{"formula": "(110)-oriented TiRuTe surface", "sg": "F-43m, No. 216", "xc": "r2SCAN+rVV10", "surface energy γ [J/m²]": 1.63}